Calculated properties

diffusion of the pair of substitutional Cl and a vacancy on Al sites along the Σ5 (310)[001] symmetric tilt grain boundary in CsCl-type IrAl; r2SCAN (remark: not checked against measurements); E_segr vs the same defect in bulk IrAl (<0 = bound) -2.31 eV